First-principles data

- GeTe, (11-20) film, about 13 Å thick, with Pb for the outermost Ge: DFT (LDA) E_vac − E_CBM 3.92 eV
- wurtzite AlN (space group P63mc), (10-10) surface, 8.1 Å film: MS2 E_vac − E_CBM 2.96 eV; vs experimental value: AlN (wurtzite, P63mc): electron affinity 1.9 eV (298 K)
- Ga2AlAs3 (space group Cmc21), (010) surface, 10.4 Å film: HSE06@PBE E_vac − E_CBM 3.54 eV
- (101̄0)-oriented hexagonal gallium phosphide surface, 6.7-Å-thick slab: DFT-PBE E_vac − E_CBM 3.77 eV; vs experimental value: GaP (cubic, F-43m): electron affinity 4 eV
- HfSSe (space group C2/m), atomically thin sheet, 1L nanosheet: r2SCAN+rVV10 (remark: doubtful: the k-points may have missed a band edge, or a crossing of bands) E_vac − E_CBM 4.98 eV
- ThTe₂I₂ (space group C2/m), atomically thin sheet, layer count 2: DFT (LDA) E_vac − E_CBM 4.56 eV
- CdGeI₆ (space group P312), atomically thin sheet, 1L nanosheet: r2SCAN+D3(BJ) E_vac − E_CBM 5.80 eV
- (101̄0)-oriented Sc₂InGaO₆ surface (space group P3̄m1), 8.7-Å-thick slab: DFT-PBE E_vac − E_CBM 3.70 eV
- (0001)-oriented hexagonal lanthanum oxide surface (space group P3̄m1), 6.2-Å-thick slab: HSE06@PBE E_vac − E_CBM 1.35 eV; vs experimental value: La2O3 (P-3m1): electron affinity 1.9 eV
- (1 0 0)-oriented Cd₂ZnS₂Se surface (space group Imm2), 8.1-Å-thick slab: PBEsol+D3(BJ) E_vac − E_CBM 4.20 eV
- SnSSe (space group P3̄m1), atomically thin sheet, layer count 3: PBE0@PBE (remark: doubtful) E_vac − E_CBM 4.94 eV
- InGaAlAs₃, film with its surfaces parallel to the (010) planes, ~10 Å slab cut parallel to {100} of the tetragonal parent structure, with P occupying the outermost As sites: DFT-PBE E_vac − E_CBM 4.28 eV
- Hf₂ZrSeS₅, atomically thin sheet: DFT-PBE E_vac − E_CBM 5.19 eV
- Pt2SSe3 (space group Pm), sheet, 1 layer: DFT (LDA) (remark: doubtful) E_vac − E_CBM 4.52 eV
- Zr2N2O, (001) film, about 8 Å thick (on the ordered crystal's own axes): AM05 E_vac − E_CBM 3.55 eV
- (101̄0)-oriented Ge₃Si surface (space group P6₃mc), H-capped slab of thickness 10.3 Å: DFT (LDA) E_vac − E_CBM 3.68 eV
- (1 0 0)-oriented TiWO₅ surface (space group Pmn2₁), 9.5-Å-thick slab: DFT (LDA) E_vac − E_CBM 5.87 eV
- SnZnSe₂ (space group R3m), atomically thin sheet, 1L nanosheet: r2SCAN+D3(BJ) (remark: doubtful) E_vac − E_CBM 4.98 eV
- (101̄1)-oriented CaAl2Si2-type BaCd₂As₂ surface, 6.9-Å-thick slab: DFT (LDA) E_vac − E_CBM 3.58 eV
- (112̄0)-oriented 4H-zinc sulfide surface, 9.5-Å-thick slab: DFT (LDA) E_vac − E_CBM 3.69 eV; vs experimental value: ZnS (zincblende, F-43m): electron affinity 3.9 eV
- Bi₄Sb₂Te₉, atomically thin sheet: rev-vdW-DF2 E_vac − E_CBM 4.49 eV
- PbSnO₂ (space group P4mm), atomically thin sheet, layer count 2: DFT-r2SCAN (remark: doubtful) E_vac − E_CBM 4.42 eV
- (112̄0)-oriented BaAg₂S₂ surface (space group P3̄m1), 6.5-Å-thick slab: DFT-PBE E_vac − E_CBM 2.74 eV
- (112̄0)-oriented InAlCTe surface (space group R3m), 7.7-Å-thick slab: DFT (LDA) E_vac − E_CBM 3.94 eV
- 2H-WSSe, atomically thin sheet, layer count 2: revTPSS (remark: doubtful) E_vac − E_CBM 3.36 eV
- (1 0 0)-oriented CsRbGa₂S₄ surface (space group C2), 17.7-Å-thick slab: DFT-PBE E_vac − E_CBM 2.47 eV
- zinc monoarsenide (ZnAs) (space group Pbca), (1 0 0) slab, 8.6-Å-thick slab: BLYP+D3 E_vac − E_CBM 4.04 eV
- (1 1 0)-oriented Na₂BrCl surface (space group P4/mmm), 8.7-Å-thick slab: PBE0@PBE E_vac − E_CBM 1.26 eV
- (1 0 0)-oriented SnSiO₄ surface (space group Pmn2₁), 9.0-Å-thick slab: rev-vdW-DF2 E_vac − E_CBM 6.30 eV
- SnSb₂Te₄ (space group R3̄m), atomically thin sheet, 1L nanosheet: HSEsol E_vac − E_CBM 4.34 eV
- 2H-tin disulfide (space group P3̄m1), atomically thin sheet, 1L nanosheet: TPSS E_vac − E_CBM 5.15 eV; vs experimental value: SnS2 (P-3m1): electron affinity 4.2 eV
- (112̄0)-oriented In₃NAs₂ surface (space group P3m1), 6.0-Å-thick slab: DFT-PBEsol E_vac − E_CBM 4.54 eV